cubic cesium lead bromide
functional: PET-OMat-S (machine-learned potential)
remark: without LO-TO splitting
highest zone-center phonon frequency: 77 cm⁻¹

Sc3In2N5 in Immm
functional: MACE-MPA-0 (machine-learned potential)
remark: without LO-TO splitting
highest zone-center phonon frequency: 581 cm⁻¹

CuCrTiSe4 in Ima2
functional: MACE-MPA-0 (machine-learned potential)
remark: doubtful; without LO-TO splitting
highest zone-center phonon frequency: 252 cm⁻¹

rhombohedral SbB5N6 in R32, #155
functional: GFN1-xTB (tight binding)
remark: without LO-TO splitting
highest zone-center phonon frequency: 1523 cm⁻¹